compound	space group	case	method	result
LaNbSi3	P63/mmc	neutral Nb interstitial, 30-atom cell	DFT-LDA	mean density of states in a window of roughly ±0.4 eV centred on EF 0.440 states/eV per atom
Ge (germanium)	P43212	Bi_Ge defect (site 1 of 2), 1 out of 48	r²SCAN	substitutional energy 1.23 eV